DFT results

Cu4PtY (No. 216) by PBEsol → formation energy from the elements -0.42 eV atom⁻¹
Al2As3GaInSb (No. 1) by vdW-DF-cx → CBM effective mass 0.05 m_0
AlCuPt2 (No. 123), uniaxially strained by +3% along [110] by EAM (force field) (remark: doubtful: it relaxed to a cell whose proportions differ from the given one's by over 8%) → V/N 14.1 Å3/atom
MoSe2Te2W (No. 187), under biaxial strain of -1.5% in the (0001) plane by optB88-vdW → computed E_g (direct) 0.183 eV
rhombohedral GaLaO3 (No. 167), relaxed from R-3c by SevenNet-l3i5 (machine-learned potential) → formation energy from the elements -2.68 eV atom⁻¹
Y3Ga2N5 (R-3m) by PBE → density 6.183 g/cm^3, average nearest-neighbor distance 2.323 angstrom, unit-cell parameter a 3.334 angstrom, unit cell dimension c 39.85 angstrom, average distance from the Y site to its 6 nearest neighbors 2.394 angstrom
GaO3Sc (No. 156) by PBEsol → reciprocal of the direction-averaged inverse hole effective mass 1.061 m_0
Cu2HgZr (No. 225) by MS2 → V/N 15.7 Å3/atom